DFT results

Calculations on an ordered alloy with Ga on 1 of 16 Cu sites in Cu (Fm-3m) (neutral Cu15Ga cell of symmetry Im-3m) with r²SCAN (remark: good to about 1 Å³) yield a ΔV per Ga atom vs. the undoped host of 2.9 Å3.